Computed values

rev-vdW-DF2 predicts that the reaction AlI3* + RhCl3* → AlClI3* + RhCl2* on Al/Rh-terminated RhAl(110) (remark: close to its periodic image, so may depend on the cell's size; further bonds break past the saddle) has a Rh-Cl distance in the transition state (breaking bond) of 2.89 Å, a Al-Cl distance in the transition state (forming bond) of 3.21 Å, a magnitude of the transition state's imaginary frequency (rigid slab) of 13 cm-1, a net Bader charge on the adsorbate in the transition state of -1.68 e and a zero-point correction to the forward barrier of 0.00 eV.
rev-vdW-DF2 predicts that RhCl3* + SiCl3* → RhCl2* + SiCl4* on Si-terminated RhSi(011) (MnP-type, b < a < c) (remark: further bonds break past the saddle) has a Rh-Cl distance in the transition state (breaking bond) of 3.17 Å, a Cl-Si distance in the transition state (forming bond) of 2.42 Å, a magnitude of the transition state's imaginary frequency (rigid slab) of 144 cm-1, a net Bader charge on the adsorbate in the transition state of -1.87 e and a zero-point correction to the forward barrier of -0.02 eV.
rev-vdW-DF2 gives the reaction step from RhCl(CO)2* and BH2* to Rh(CO)2* and BH2Cl* on the Rh(111) facet a Rh-Cl distance in the transition state (breaking bond) of 2.55 Å, a Cl-B distance in the transition state (forming bond) of 2.28 Å, a magnitude of the transition state's imaginary frequency (rigid slab) of 119 cm-1, a net Bader charge on the adsorbate in the transition state of -0.40 e and a zero-point correction to the forward barrier of 0.00 eV.